Crystal & Space group & Method & Bulk modulus B$_0$ [GPa] \\
\hline
La$_4$SnSe$_3$ (lanthanum tin selenide) & No. 139 & PBEsol & 68 \\
YRhBi2 & P4/nmm & PBEsol & 76 \\
Y$_2$Ag$_2$Mg$_2$Ga intermetallic & No. 8 & r2SCAN & 66 \\
Zn$_2$SnAs$_3$ (zinc tin arsenide) & No. 9 & PET-MAD-S 1.6 (machine-learned potential) & 59 \\
BaTa2As2O11 & R-3m & MACE-MPA-0+D3(BJ) (machine-learned potential) & 78 \\
Mg$_4$YPt$_2$ intermetallic & No. 136 & PET-OMAD-S (machine-learned potential) & 69 \\
Hf2Zr2V3Fe3W2 & R3m & MACE-MPA-0 (machine-learned potential) & 159 \\
Ag$_2$N$_2$C$_2$SO & No. 6 & r2SCAN+D3(BJ) & 20 \\
In$_5$Ga$_3$Se$_8$ (indium gallium selenide) & No. 6 & PET-OMat-S+D3(BJ) (machine-learned potential) & 29 \\
Cs2Rh2NiS4 & Fmmm & PBEsol & 24 \\
Rb$_2$PdF$_3$Cl & No. 38 & PET-MAD-S 1.6 (machine-learned potential) & 21 \\
Pd2Cu9Au3 & I4/mmm & SevenNet-l3i5 (machine-learned potential) & 124 \\
Hf$_3$Zr$_2$Ti$_2$N$_7$ (hafnium zirconium titanium nitride) & No. 12 & PET-OMat-S (machine-learned potential) & 248 \\
ScAgZrS4 & Imma & PET-OMat-S (machine-learned potential) & 68 \\
ScHfP$_2$ (scandium hafnium phosphide) & No. 166 & PET-MAD-S 1.6 (machine-learned potential) & 113 \\
MgNiN (magnesium nickel nitride) & No. 123 & r2SCAN & 137 \\
Mn$_3$Re$_3$Cd$_2$Ge$_4$ (manganese rhenium cadmium germanide) & No. 65 & PBEsol & 145 \\
CaPdAg intermetallic & No. 74 & PBEsol & 88 \\
W2S3Te & P2/m & rev-vdW-DF2 & 53 \\
Ni$_3$PdAu$_2$Zn$_2$ intermetallic & No. 69 & r2SCAN & 172 \\
WCu$_5$PtNi intermetallic & No. 107 & MACE-MPA-0 (machine-learned potential) & 179 \\
Hf$_2$W$_2$C$_3$Si & No. 194 & HSE06 & 253 \\
Na$_2$LaSbTe$_4$ & No. 10 & HSE06 & 29 \\
Y$_2$ZrSb$_3$ (yttrium zirconium antimonide) & No. 139 & MACE-MPA-0 (machine-learned potential) & 66 \\
MgZnGeSiAs$_4$ & No. 82 & MACE-MPA-0+D3(BJ) (machine-learned potential) & 70 \\
Co3Ag & P-6m2 & EAM (force field) & 155 \\
ScNaNbVO7 & P1 & PET-OMat-S (machine-learned potential) & 79 \\
La$_6$RhCo$_2$ intermetallic & No. 162 & PBEsol & 24 \\
V$_4$ZnGeC$_2$ & No. 187 & PBEsol & 186 \\
Mo$_3$Co$_3$Al$_2$ intermetallic & No. 155 & EAM (force field) & 139 \\
Hf4Ti2PdSb & Pm & PBEsol & 130 \\
TiNbMoAl intermetallic & No. 99 & PBEsol & 164 \\